Simulation summary

Ge2Si (space group I41/amd), (101) surface, 3.9 Å film, hydrogen-capped by DFT (LDA) → conduction band minimum below the vacuum level 3.17 eV
InGa4P5 (space group I-4m2), (100) surface, 7.8 Å film by mBEEF → conduction band minimum below the vacuum level 4.11 eV
ordered GeSe0.5Te0.5, two-dimensional crystal by DFT (r2SCAN) (remark: doubtful) → conduction band minimum below the vacuum level 3.54 eV
YBiV2O8 (space group I-4m2), (100) surface, 3.6 Å film by DFT (PBEsol) → conduction band minimum below the vacuum level 3.86 eV
(010)-oriented GaInBP3 surface (space group Cm), 3.7 Å thick by hybrid DFT (HSE06) → conduction band minimum below the vacuum level 3.46 eV
(100)-oriented ordered Mg0.2Zn0.8S0.8Se0.2 surface (space group Imm2), 3.9 Å thick by hybrid DFT (HSE06) → conduction band minimum below the vacuum level 2.92 eV
Cs2RbMnO4 (space group Imm2), (100) surface, 15.7 Å film by DFT (PBEsol) → conduction band minimum below the vacuum level 1.85 eV
KN3 (space group R-3m), (11-20) surface, 4.1 Å film by optB88-vdW → conduction band minimum below the vacuum level 0.59 eV
(010)-oriented Cu2MgSiSSe3 surface (space group Cm), 4.0 Å thick by HSE12 → conduction band minimum below the vacuum level 2.79 eV
(100)-oriented VTlCs2Se4 surface (space group I-42m), 12.7 Å thick by hybrid DFT (HSE06) → conduction band minimum below the vacuum level 3.44 eV
(100)-oriented ordered Sr0.2Ca0.8S surface (space group C2/m), 11.6 Å thick by PBEsol+D3(BJ) → conduction band minimum below the vacuum level 3.08 eV
SbSeCl (space group R-3m), two-dimensional crystal, layer number N = 1 by TASK (remark: doubtful) → conduction band minimum below the vacuum level 4.64 eV
NaBa2O6I (space group Fm-3m), (110) surface, 11.7 Å film by hybrid DFT (HSE06) → conduction band minimum below the vacuum level 2.59 eV
(100)-oriented AuKCl2 surface (space group C2/m), 12.2 Å thick by DFT (r2SCAN) → conduction band minimum below the vacuum level 2.53 eV
Y2PbTe4 (space group C2/m), (001) surface, 6.8 Å film by HSE12+SOC → conduction band minimum below the vacuum level 5.23 eV
(010)-oriented HgCu2SiSSe3 surface (space group Cm), 8.0 Å thick by HISS → conduction band minimum below the vacuum level 4.30 eV
GeGaSbSe (space group P3m1), two-dimensional crystal, N = 2 layers by DFT (LDA) (remark: doubtful) → conduction band minimum below the vacuum level 4.56 eV
ZnInAsSe (space group R3m), (11-20) surface, 16.7 Å film by DFT (LDA) → conduction band minimum below the vacuum level 4.48 eV
Mo2SeS3, sheet by sX-LDA (remark: doubtful) → conduction band minimum below the vacuum level 4.52 eV
(11-20)-oriented HgK4P2 surface (space group R-3m), 14.0 Å thick by DFT (r2SCAN) → conduction band minimum below the vacuum level 1.98 eV
(110)-oriented post-perovskite magnesium metagermanate surface, 8.1 Å thick by DFT (PBEsol) → conduction band minimum below the vacuum level 4.26 eV
(11-20)-oriented Al2Ga2NP3 surface (space group R3m), 5.5 Å thick by DFT (r2SCAN) → conduction band minimum below the vacuum level 4.58 eV
(11-20)-oriented PbMg2S3 surface (space group P-3m1), 3.8 Å thick by DFT (PBEsol) → conduction band minimum below the vacuum level 2.95 eV
Ti2GeO6 (space group C2/c), (110) surface, 7.7 Å film by DFT (r2SCAN) → conduction band minimum below the vacuum level 4.29 eV